Computed values

We ran r2SCAN+rVV10 on single Hf atom on freestanding monolayer 1H-WSe2 with an O_Se substitutional defect in the upper face (where it lands from below) (remark: this method missed its lab check) and found that its atom height above the monolayer mid-plane is -3.38 angstrom. When one Ne atom on free-standing monolayer 1H-WS2 with a vacancy of one W and three of its S neighbours (cut from the upper face) (in its physisorption well on the upper side) is calculated with r2SCAN+rVV10 (remark: the defect has reconstructed, with an atom moved to another site), the elevation above the sheet's mid-plane is 3.25 angstrom, the lateral separation from the defect centre is 1.15 angstrom, the Bader charge q on the Ne atom is -0.01 e, the shortest guest–sheet Ne–S distance is 3.38 angstrom, the shortest guest–sheet Ne–W distance is 4.11 angstrom and the max. atomic displacement (sheet) is 0.01 angstrom. We ran r2SCAN+rVV10 on one B atom on free-standing monolayer h-BN with a 21.8° tilt boundary of pentagons and heptagons, with B-B bonds (the relaxed defect's two sides differ, and one is called the upper, where it lands from below) (remark: bonds of the sheet break open) and found that its elevation above the sheet's mid-plane is -0.90 angstrom, its Bader charge q on the B atom is 0.59 e, its local magnetic moment of B (PAW sphere) is 0.34 μB, its shortest guest–sheet B–N distance is 1.40 angstrom, its shortest distance from the guest B to the sheet's B is 1.61 Å and its max. atomic displacement (sheet) is 0.82 angstrom.